{"compound": "am-InGaZnO4", "system": "O atom (bonded to 1 In, 2 Ga and 1 Zn; 3.07 Å from the defect) at interstitial H (charge -1; as H on metal; nearest metals In at 1.9 Å, In at 2.2 Å, Ga at 2.6 Å, Ga at 2.6 Å and Zn at 2.8 Å)", "method": "HSE06 on r²SCAN geometries", "remark": "such values missed their lab check; a learned potential made the glass; usually not the lowest form at this charge", "C_Q(¹⁷O) [MHz]": -3.49}
{"compound": "amorphous Ga2O3", "system": "O atom (bonded to 3 Ga; 2.27 Å from the defect) at interstitial H (charge -1; as H on metal; nearest metals Ga at 1.6 Å, Ga at 2.3 Å, Ga at 2.6 Å, Ga at 2.7 Å and Ga at 3.1 Å)", "method": "r2SCAN", "remark": "such values missed their lab check; a learned potential made the glass; usually not the lowest form at this charge; includes a lasting rearrangement of the glass", "C_Q(¹⁷O) [MHz]": 5.81, "electric field gradient asymmetry parameter": 0.79}
{"compound": "amorphous phase of In-Ga-Zn-O with 1:3:2 cation stoichiometry", "system": "O atom (bonded to 2 In and 1 Ga; to 1 In and 2 Ga without the defect; 3.01 Å from the defect) at an O vacancy holding one H (charge -1; as H on metal; the missing O was bonded to 3 Ga and 1 Zn; nearest metals Ga at 2.0 Å, Ga at 2.2 Å, Ga at 2.4 Å, Zn at 2.4 Å and Ga at 3.0 Å)", "method": "HSE06 on r²SCAN geometries", "remark": "such values missed their lab check; a learned potential made the glass; it may ionize in a larger cell; metals trap two of the electrons, and in HSE06 such forms are almost never as stable as charge +1; includes a lasting rearrangement of the glass", "C_Q(¹⁷O) [MHz]": -3.40}
{"compound": "amorphous phase of In-Ga-Zn-O with 4:2:3 cation stoichiometry", "system": "O atom (bonded to 2 In and 1 Zn at 1.90 to 2.08 Å), defect-free, quenched sample 6", "method": "r²SCAN with semicore states", "remark": "such values missed their lab check; a learned potential made the glass", "C_Q(¹⁷O) [MHz]": 5.94}
{"compound": "amorphous phase of In-Ga-Zn-O with 3:1:2 cation stoichiometry", "system": "O atom (bonded to 1 In, 1 Ga and 1 Zn; 3.04 Å from the defect) at an O vacancy (charge +2; the missing O was bonded to 2 In and 1 Ga; nearest metals In at 2.3 Å, In at 2.4 Å, Ga at 2.6 Å, Zn at 3.4 Å and Ga at 3.5 Å)", "method": "r2SCAN", "remark": "such values missed their lab check; a learned potential made the glass", "C_Q(¹⁷O) [MHz]": 5.06, "electric field gradient asymmetry parameter": 0.53}
{"compound": "amorphous phase of In-Ga-Zn-O with 5:1:6 cation stoichiometry", "system": "O atom (bonded to 1 In, 1 Ga and 2 Zn; 2.98 Å from the defect) at an O vacancy holding one H (charge +1; as H on metal; the missing O was bonded to 1 In, 1 Ga and 2 Zn; nearest metals Zn at 1.9 Å, In at 2.0 Å, Ga at 2.9 Å, Zn at 3.5 Å and Zn at 3.6 Å)", "method": "HSE06 on r²SCAN geometries", "remark": "such values missed their lab check; a learned potential made the glass; includes a lasting rearrangement of the glass; the sign means little, as η is near 1", "C_Q(¹⁷O) [MHz]": -3.03}
{"compound": "amorphous phase of In-Ga-Zn-O with 4:1:1 cation stoichiometry", "system": "O atom (bonded to 4 In at 2.09 to 2.26 Å), defect-free, quenched sample 3", "method": "r²SCAN with semicore states", "remark": "such values missed their lab check; a learned potential made the glass", "C_Q(¹⁷O) [MHz]": 2.33}
{"compound": "amorphous phase of In-Ga-Zn-O with 2:2:1 cation stoichiometry", "system": "O atom (bonded to 2 In, 1 Ga and 1 Zn; 3.00 Å from the defect) at interstitial H (charge +1; as a hydroxyl; nearest metals Ga at 2.3 Å, Zn at 2.6 Å, Ga at 2.9 Å, In at 3.1 Å and Ga at 3.2 Å)", "method": "HSE06 on r²SCAN geometries", "remark": "such values missed their lab check; a learned potential made the glass; includes a lasting rearrangement of the glass", "C_Q(¹⁷O) [MHz]": -2.63}
{"compound": "am-In2O3", "system": "O atom (bonded to 3 In at 2.06 to 2.11 Å), defect-free, quenched sample 4", "method": "r2SCAN", "remark": "such values missed their lab check; a learned potential made the glass", "C_Q(¹⁷O) [MHz]": 6.11, "electric field gradient asymmetry parameter": 0.30}
{"compound": "amorphous In-Zn oxide (In:Zn = 1:3)", "system": "O atom (bonded to 4 Zn; 3.57 Å from the defect) at an O vacancy (charge +2; the missing O was bonded to 4 Zn; nearest metals Zn at 2.4 Å, Zn at 2.5 Å, Zn at 2.6 Å, Zn at 2.6 Å and Zn at 3.3 Å)", "method": "r2SCAN", "remark": "such values missed their lab check; a learned potential made the glass; includes a lasting rearrangement of the glass", "C_Q(¹⁷O) [MHz]": -1.88, "electric field gradient asymmetry parameter": 0.83}
{"compound": "amorphous In-Ga-Zn oxide (In:Ga:Zn = 2:1:1)", "system": "O atom (neighbours Zn at 1.89 Å (which has 3 O), Zn at 2.00 Å (4 O), In at 2.11 Å (5 O), In at 2.26 Å (6 O); 2.7 Å from the defect) at an O vacancy holding one H (charge +1; as H on metal; the missing O was bonded to 2 In and 2 Zn; nearest metals Zn at 2.0 Å, In at 2.2 Å, In at 2.2 Å, Zn at 2.5 Å and Zn at 3.5 Å)", "method": "r2SCAN", "remark": "such values missed their lab check; a learned potential made the glass", "C_Q(¹⁷O) [MHz]": 2.09, "electric field gradient asymmetry parameter": 0.54}
{"compound": "amorphous phase of In-Ga-Zn-O with 1:1:4 cation stoichiometry", "system": "O atom (bonded to 1 Ga and 2 Zn at 1.84 to 1.94 Å), defect-free, quenched sample 4", "method": "LAK on r²SCAN geometries", "remark": "such values missed their lab check; a learned potential made the glass", "C_Q(¹⁷O) [MHz]": 1.57}